Calculated properties

compound	symmetry	theory	result
AgBGeO4	I-4, No. 82	AFQMC	cohesion energy 5.170 eV/atom
AlIrMgRh	F-43m, No. 216	hybrid DFT (HSE06)	volume 13.7 Å³ per atom